Calculated properties

crystal; space group; system; functional; remark; isotropic ⁷⁵As hyperfine coupling a [MHz]; axial ⁷⁵As hyperfine coupling b (A∥ = a + 2b) [MHz]
zinc-blende GaAs; F-43m; Be on Ga's site next to O on As's site, charge -1, spin 1/2, about Cs symmetry, nucleus: As with 4 Ga at 2.46 Å, 6.21 Å from the atom with the most spin, mean of 2 alike; r2SCAN on HSE06 geometries; "this charge is never the stable one; the isotropic part lacks core polarization; in a test radical the isotropic part was over 25% off the all-electron value"; 61.3; 5.69